DFT results

1. monoclinic MgY2F8 (C2/m): DFT (PBEsol) (remark: without LO-TO splitting) top optical phonon 593 cm⁻¹
2. trigonal AlSiCN (P3m1), (0001) plane strained biaxially by +1.2%: DFT-LDA (remark: without LO-TO splitting) top optical phonon 779 cm⁻¹
3. GeSi2 (Imm2): DFT (PBEsol) (remark: without LO-TO splitting) top optical phonon 478 cm⁻¹
4. Ta4Nb3 (P6/mmm), -3.6% biaxial strain in the (0001) plane, other dimensions held: r2SCAN meta-GGA (remark: without LO-TO splitting) top optical phonon 367 cm⁻¹